DFT results

[r²SCAN+rVV10 on rescaled PBEsol geometries] copper (space group Fm-3m, #225), ruthenium as a solute on the (111) face, unreconstructed vicinal (557), A-type steps, 12.4 Å terraces, Ru substituting for a mid-terrace surface Cu atom, one per 7.6 Å of step length: magnetic moment of Ru = 0.0 μB